orthorhombic In2Pd5Ge [Pbam] | DFT-r2SCAN | electrons per atom (filled shells, Pd 4d): 9.3 | band centre from the Fermi level (filled shells, Pd 4d): -3.24 eV | electrons per atom (filled shells, In 5s): 1.1 | band centre from the Fermi level (filled shells, In 5s): -6.51 eV | electrons per atom (filled shells, In 5p): 2.0 | band centre from the Fermi level (filled shells, In 5p): -3.77 eV
monoclinic Co3P4O16 [P21/c] | r2SCAN+U | distance to the next valence band of its spin: 0.00 eV
tetragonal PtRhMnHf [I-4m2] | DFT-r2SCAN | states at the Fermi level: 0.44 per eV per atom
cubic NiCdCs2F6 [Fm-3m] | r2SCAN+U | nearest neighbours (Ni–F): 2.05 Å | nearest neighbours (Cd–F): 2.27 Å | nearest neighbours (Cs–F): 3.06 Å
monoclinic bismuth bromide (BiBr3) [C2/m] | r2SCAN+rVV10 | field gradient Vzz (Bi): 1.82 ×10²¹ V/m² | field gradient's asymmetry (Bi): 0.10 | quadrupole coupling size (Bi): 18.6 MHz | highest NQR line (Bi): 3.09 MHz
tetragonal Rh3Ti2Sc [P4/mmm] | DFT-r2SCAN | mean Bader charge (Sc): 1.55 e | mean Bader charge (Ti): 1.48 e | mean Bader charge (Rh): -1.50 e
tetragonal Cu4Ni5 [I4/mmm] | DFT-r2SCAN | states at the Fermi level per eV per atom of its element (Ni 3d): 1.35 | states at the Fermi level per eV per atom of its element (Cu 3d): 0.20
Li2CoBr4 [P2/m] | DFT-HSE06 | calculated band gap: 3.74 eV